{"formula": "rhombohedral Al4NiRhRu2", "sg": "R-3m, No. 166", "case": "-3% uniaxial strain along [0001]", "xc": "PW91", "density of states within about 0.2 eV of the Fermi level [states/eV per atom]": 0.191, "energy relative to the unstrained cell [meV/atom]": 11.91, "uniaxial stress, positive in tension [GPa]": -10.09}
{"formula": "rhombohedral AlGaNSb", "sg": "R3m, No. 160", "xc": "LDA", "density of states within about 0.2 eV of the Fermi level [states/eV per atom]": 0.212, "mean Fermi velocity [10⁵ m/s]": 10.29}